compound  symmetry  system  measured  method  result
3C-SiC  F-43m  -  longitudinal speed of sound 11.2 km/s (cubic), Debye temperature 1200 K (3C, quoted as acoustic-phonon Debye temperature, approximate); SiC (phase not stated): transverse speed of sound 7.57 km/s (typical polycrystalline ceramic, density 3.16 g/cm3)  revPBE  v$_{L}$ (polycrystal) 12.19 km/s; v$_{t}$ (polycrystal) 7.773 km/s; elastic-constant Debye temperature T$_{D}$ 1155 K
orthorhombic VSn$_{2}$  #70  (010) surface plane, thickness t = 4.7 Å  -  PBE  work function 4.07 eV